First-principles data

InSe2 in #12 / r2SCAN+rVV10 / G-modulus: 14.8 GPa / elastic modulus (E): 38.7 GPa / Poisson's ratio (μ): 0.31 / density: 5.78 g cm⁻³ / inverse volume compressibility: 30.4 GPa / universal elastic anisotropy (AU): 1.7
87R-SiC in R3m / HSE06+SOC / average electron effective mass: 0.51 m₀ [expt.: SiC (phase not stated): electron mass 0.6 m_e (mean value)]